{"formula": "cadmium erbium nitride CdEr3N", "sg": "No. 221", "xc": "hybrid DFT (HSE06)", "remark": "doubtful", "volume [Å³ per atom]": 21.8}
{"formula": "MgCd2HgO4", "sg": "Cmmm", "xc": "WC", "volume [Å³ per atom]": 12.5}
{"formula": "Pt3Se2S6", "sg": "No. 1", "xc": "DFT (PBEsol)", "density of states within about 0.4 eV of the Fermi level [states/eV per atom]": 0.437, "shear modulus (Hill average) [GPa]": 38.46, "Young's modulus (Hill average) [GPa]": 99.54, "highest zone-centre vibration of the computed cell [cm⁻¹]": 345.2, "Poisson's ratio (Hill average)": 0.294, "longitudinal speed of sound in a polycrystal [km/s]": 4.090}
{"formula": "Cs2Li2SnO4", "sg": "C2/m", "case": "on the lattice of Rb2Li2SnO4", "xc": "DFT (r2SCAN)", "remark": "without LO-TO splitting", "highest zone-center phonon frequency [cm⁻¹]": 684}